First-principles data

## additional O atom in a-TiN, mean over cells, without zero-point energy
DFT (r2SCAN) results
remark: not checked against measurements; leaves out a cell with no converged saddle; for H in metallic glasses such barriers are mostly above the measured ones; a learned potential made the glass
energy barrier to permeation per permeating atom measured from gas-phase O2 (S = 1): -1.64 eV

## monoclinic-phase WO3(001) with no adsorbates, reaction SiMe3(NMe2) → SiMe3* + NMe2* (dissociative adsorption), 1.08 nm² cell
r²SCAN+rVV10 results
remark: a structure isn't fully relaxed
d_Si-O (new bond, final state): 1.69 Å
d_N-W (new bond, final state): 2.03 Å

## amorphous SiO2 with 4.1 OH/nm², reaction O-H* + HfCp(NMe2)3 → O-Hf(C5H5)(NMe2)2* + HNMe2 (HfCp(NMe2)3 = (cyclopentadienyl)tris(dimethylamido)hafnium) at a full inhibitor layer of trimethoxy(phenyl)silane (bound by SiPh(OMe)3 + H* → SiC8H11O2* + CH4O; 2.1 per nm²), 1.45 nm² cell
r²SCAN+rVV10 results
remark: not checked against measurements; an unconfirmed saddle; one patch of a glass that a learned potential made; the slab has a lower form
apparent activation energy relative to the separated reactants: 0.08 eV
activation barrier relative to the adsorbed state: 0.85 eV
shift of the transition-state energy by the inhibitor, inhibited less uninhibited surface, each at its best site: 1.67 eV

## Cu(111) (clean surface), bis(cyclopentadienyl)ruthenium adsorbed on a full inhibitor layer of acetic acid (bound by AcOH → C2H3O2* + ½ H2; 6.7 per nm²), less one molecule per cell,, 1.48 nm² cell, gas at 10 Pa
transition-state theory on r²SCAN+rVV10 results
remark: not checked against measurements; with estimated vibrations
log10 of the equilibrium site occupancy (fraction of sites) by the intact molecule at 250 °C, neglecting reactions: -7.0

## Sc-doped monoclinic HfO2 (P21/c) with Sc on 12.5% of cation sites and charge-compensating vacancies on 3.12% of O sites, stress-free, one quasi-random Hf28Sc4O62 cell
hybrid DFT (HSE06) results
remark: not checked against measurements
short lattice constant of the pseudocubic cell: 5.142 Å
intermediate pseudo-cubic cell parameter: 5.158 Å
max(apc, bpc, cpc): 5.296 Å

## GaP, missing P atom, charge 0, spin 1/2, about Cs symmetry, nucleus: P with 4 Ga at 2.35 to 2.38 Å, 4.57 Å from the atom with the most spin, mean of 2 alike
DD-PBE0 on HSE06 geometries results
remark: this charge is never the stable one; the isotropic part lacks core polarization
isotropic component of the phosphorus-31 hyperfine tensor: 93.6 MHz
b(³¹P) (A∥ = a + 2b): 12.0 MHz

## SiI2CH3* → CH3* + SiI2* on TiSi2(021) (C49, Si-term., a < c < b)
harmonic transition-state theory on rev-vdW-DF2 results
remark: this method missed its lab check on barriers; further bonds break past the saddle
log10(kf/s⁻¹) at 200 °C: -2.7
log10(kf/s⁻¹) at 300 °C: 0.0
log10(kf/s⁻¹) at 400 °C: 1.9

## MgF2(110), ligand transfer F* + BCl3 → Cl* + BFCl2, which hands Cl to a top Mg atom (originally bonded to 5 F), 1.58 nm² cell
r²SCAN+rVV10 results
remark: this method missed its lab check on barriers; a higher saddle may lie on the way; no saddle was found; the ligand ends on another atom
overall barrier height with desorption, max(Ej − Ei) for state j after state i: 0.58 eV

## a-C:H with a hydrogen content of 36 at.% (simulation cell C96H54), one triplet O2 molecule, at one cell's lowest site, centred 2.88 Å from the nearest atom of the undisturbed glass, closest contact O to H 2.67 Å
r²SCAN+rVV10 results
remark: not checked against measurements; the glass is a bond-switching model; the search can miss sites where the gas takes an electron or reacts; another electronic state may be lower
solution energy (relative to the free gas, negative if bound): -0.36 eV
zero-point energy (ZPE) contribution to the energy of solution: 0.00 eV

## amorphous Ta2O5 with 4.7 OH/nm², reaction [C6H5N]H* + Ru(EtCp)2 → [C6H5N]Ru(EtCp)* + EtCpH (Ru(EtCp)2 = bis(ethylcyclopentadienyl)ruthenium) at a full inhibitor layer of aniline (bound by aniline + OH* → C6H6N* + H2O; 3.9 per nm²), 1.27 nm² cell, gas at 10 Pa
transition-state theory on ωB97M-V//r²SCAN+rVV10 results
remark: not checked against measurements; a higher saddle may lie on the way; a spectator ligand has slipped on or left its metal; an unconfirmed saddle; one patch of a glass that a learned potential made; the separated products may be too high; the slab has a lower form; with estimated vibrations
common logarithm of the net per-site reaction rate in s⁻¹ at 150 °C, competition from other reactions ignored: -43.9
common logarithm of the net per-site reaction rate in s⁻¹ at 250 °C, competition from other reactions ignored: -36.0
common logarithm of the net per-site reaction rate in s⁻¹ at 350 °C, competition from other reactions ignored: -30.6

## GaN(0001)-2x2 (N adatoms, otherwise H-covered), reaction SiH3* + H* → SiH4(g) (recombinative desorption) at an adatom and the nearest rest atom (N-SiH3 and Ga-H), 1.05 nm² cell
rev-vdW-DF2//r²SCAN+rVV10 results
remark: r2SCAN+rVV10 missed its lab check on barriers
activation barrier: 2.83 eV
reverse reaction barrier relative to the adsorbed product state: 0.02 eV
overall kinetic barrier for reaction and desorption (largest cumulative climb between any state and a later one): 3.27 eV

## AlN (wurtzite), Zn content 16.7% and Si content 16.7% of cation sites, (0001) film at -1% biaxial strain, one quasi-random Al32Zn8Si8N48 cell
DFT (PBEsol) results
remark: the same calculation in r2SCAN+rVV10 missed its lab check
high-frequency relative permittivity ε∞ perpendicular to c: 4.84
electronic dielectric constant along [0001]: 5.09